interstitially incorporated Mo in amorphous HfAl2O5, net charge +5, Fermi energy at midgap, cell average over ground-state sites | PBEsol on r2SCAN geometries (remark: not checked against measurements; a learned potential made the glass) | E_sol (ref. bulk Mo) 3.22 eV | solution energy relative to a free molybdenum atom -3.90 eV
InGaZnO4 (R3m) with Ce on 11.1% of the Ga sites (1.4×10²¹ cm⁻³), crystal with Ga and Zn in separate layers, periodic array of neutral dopants, at the undoped r2SCAN lattice, no spin-orbit coupling | TASK on r2SCAN geometries (remark: not checked against measurements; dopant states pin the Fermi level, so the carrier count is an estimate) | Fermi level relative to the conduction band minimum in the rigid-band model of the undoped host with the same number of electrons 0.491 eV | DOS at the Fermi level in the rigid-band approximation (undoped host, same electron density) 8.8e+20 per eV per cm³
B-doped layered hexagonal AlN (16.7% of cation sites, layers held flat), +2% biaxial strain relative to the wurtzite phase's (0001) plane, one Al40B8N48 SQS cell | GGA-PBEsol (remark: not checked against measurements) | a-axis lattice parameter 3.085 angstrom | c-axis lattice constant 4.600 angstrom
bare RuAl(110), surface Ru atom (bonded to 6 Al and 4 Ru; level with the surface's top heavy atom; one of 8 alike) | r2SCAN ΔSCF on r2SCAN+rVV10 geometries (remark: its lab check passed, but had no case like this; its calibration, in a metal, may not carry over) | Ru 3d5/2 core-level binding energy (CLBE, Fermi-level reference, aligned to one measured peak) 278.53 eV